When Ag₄Co₃Cu₅ (space group P3m1) is calculated with SevenNet-0 (machine-learned potential), the B0 is 113 GPa.
When C₆Si₅Ta (space group P4̄m2) is calculated with PET-MAD-S 1.6 (machine-learned potential), the B0 is 208 GPa.
We ran MACE-MPA-0 (machine-learned potential) on TeTi₇ (space group Fm3̄m) and found that its B0 is 117 GPa.
We ran PET-OMat-S (machine-learned potential) on Ag₃Ni₃Sn₂ (space group P4mm) (remark: doubtful: it relaxed to a cell whose proportions differ from the given one's by over 8%) and found that its B0 is 98 GPa.
We ran BEEF-vdW on Rn (space group P6₃/mmc) and found that its B0 is 3 GPa.
We ran PET-MAD-S 1.6 (machine-learned potential) on CLu₄SSe (space group Imma) and found that its B0 is 86 GPa.
When Cr4Co2CAs (space group P-3m1) is calculated with PET-OMat-S (machine-learned potential), the B0 is 195 GPa.
When Ta2Sn (space group I4/mmm) is calculated with hybrid DFT (HSE06), the B0 is 181 GPa.
We ran PET-OMat-S (machine-learned potential) on CoAu2CuSn4 (space group P3m1) and found that its B0 is 83 GPa.
When Ag₃Ga₂Sr (space group P6/mmm) is calculated with DFT-PBEsol, the B0 is 71 GPa.
When ScPt2Hg (space group P4/mmm) is calculated with PET-MAD-S 1.6 (machine-learned potential), the B0 is 150 GPa.
We ran Stillinger-Weber (force field) on Hg₂SSe₄Zn₃ (space group R3m) and found that its B0 is 64 GPa.
When C₂Cr₃Mo₂ (space group C2/m) is calculated with DFT-PBEsol, the B0 is 327 GPa.
We ran DFT-PBEsol on CCsFO₃Pb (space group P6̄m2) and found that its B0 is 49 GPa.
We ran hybrid DFT (HSE06) on Al₂C₂Cr₃Nb (space group P3m1) and found that its B0 is 206 GPa.
We ran DFT-PBEsol on In2ScAlO6 (space group C2/m) and found that its B0 is 179 GPa.
We ran DFT-PBEsol on MoNi₃ (space group P6₃/mmc) and found that its B0 is 255 GPa.
We ran r²SCAN+D3(BJ) on HInO (space group P1̄) and found that its B0 is 34 GPa.
When Ni3N (space group P6322) is calculated with MACE-MPA-0 (machine-learned potential), the B0 is 200 GPa.
When CrMoPt₆ (space group P6̄m2) is calculated with DFT (r2SCAN), the B0 is 259 GPa.
We ran PET-OMAD-S (machine-learned potential) on Hg₂STe₃Zn₂ (space group R3m) and found that its B0 is 46 GPa.
When Cu₄HfYZr₆ (space group I4mm) is calculated with DFT-PBEsol, the B0 is 110 GPa.
We ran PET-OMat-S (machine-learned potential) on GaAl2As3 (space group P3m1) and found that its B0 is 64 GPa.
When Co3Pd2Si5 (space group P4/mmm) (on the lattice of Co3Ni2Si5) is calculated with PET-OMat-S (machine-learned potential), the B0 is 296 GPa.
We ran DFT-PBEsol on SiSrZn (space group P6̄m2) and found that its B0 is 55 GPa.
When AgAuCu₈ (space group P2/m) is calculated with hybrid DFT (HSE06), the B0 is 122 GPa.
We ran hybrid DFT (HSE06) on MoPb₂Ti₃ (space group Cmmm) and found that its B0 is 132 GPa.
When Au₂GdPb (space group Fm3̄m) is calculated with DFT (r2SCAN), the B0 is 88 GPa.
We ran SevenNet-l3i5 (machine-learned potential) on Ag₅Co₆Nb (space group Cmmm) and found that its B0 is 129 GPa.
We ran SevenNet-0 (machine-learned potential) on CoMn₅Si₆ (space group Immm) (remark: not the ground state) and found that its B0 is 204 GPa.
We ran DFT-PBEsol on HfPtSi (space group P6̄2m) (with the lattice vectors of TiPtSi) and found that its B0 is 292 GPa.
We ran SevenNet-0 (machine-learned potential) on CdH₄K₂ (space group I4/mmm) and found that its B0 is 21 GPa.